DFT results

Within r2SCAN, NiCo2Pt (P4/mmm) is found to have a formation energy per atom of -0.12 eV/atom.
tetragonal LiPtH (P4/mmm) was studied in PBEsol, where its formation energy per atom equals -0.45 eV/atom.
Rb3YCl6 (R-3) was studied in r2SCAN+rVV10, where its formation energy per atom equals -2.50 eV/atom.
cubic RbKBr2 (Fm-3m) was studied in PBEsol, where its formation energy per atom equals -1.81 eV/atom.
rhombohedral Sc2LiCuO4 (R-3m) (periodic 1/1 multilayer) was studied in SevenNet-0 (machine-learned potential), where its formation energy per atom equals -2.63 eV/atom.
rhombohedral Sr2Au3Ge (R-3m) was studied in rev-vdW-DF2, where its formation energy per atom equals -0.60 eV/atom.
Within HSE06, tetragonal Y2AgO2 (I4/mmm) is found to have a formation energy per atom of -2.57 eV/atom.
monoclinic RbK2Cu3Cl6 (C2/m) was studied in optB88-vdW, where its formation energy per atom equals -1.40 eV/atom.
orthorhombic Sr2Ag2AsPO8 (Amm2) was studied in r2SCAN+D3(BJ), where its formation energy per atom equals -2.11 eV/atom.
rhombohedral LaPdAuZn (R3m) was studied in MS2 (remark: doubtful: it includes the strain energy of another functional's geometry), where its formation energy per atom equals -0.66 eV/atom.
TiAl3Co4 (Im-3m) was studied in RPA@PBEsol (remark: doubtful: it includes the strain energy of another functional's geometry), where its formation energy per atom equals -0.49 eV/atom.
orthorhombic InAlB2Sb4 (Pmm2) was studied in r2SCAN, where its formation energy per atom equals 0.27 eV/atom.